Calculations on gaseous IrClBr3⁻ (triplet, anion of: tribromochloroiridium) with ωB97X-D3(BJ) yield a d(Ir–Cl) of 2.277 Å, an Ir–Br distance (center to ligand) of 2.402 Å, a smallest Br–Ir–Br bond angle of 90 °, a maximum bond angle θ(Br-Ir-Br) of 178 °, a min ∠Br-Ir-Cl of 90 ° and a maximum bond angle θ(Br-Ir-Cl) of 179 °.